* polar orthorhombic Hf0.5Zr0.5O2 (space group Pca2_1) with 6.25% of the cations replaced by La and 6.25% by Ta, fully relaxed, single Hf14Zr14La2Ta2O64 SQS: DFT (LDA) (remark: not checked against measurements) Hill bulk modulus 223 GPa, Hill shear modulus 106 GPa
* P at the Σ9 (221)[1-10] symmetric tilt grain boundary in bcc Mo, substituted for Mo, areal solute concentration 3.36 atoms/nm²: LAK + Landauer transport (remark: the same calculation in r2SCAN missed its lab check on pure metals' clean boundaries; may not be converged) specific resistance added to the clean boundary's 0.264 fΩ m², specific resistance 1.21 fΩ m², mean electron reflection probability 58.1 %, Landauer conductance per area 0.4813 ×10¹⁵ S/m²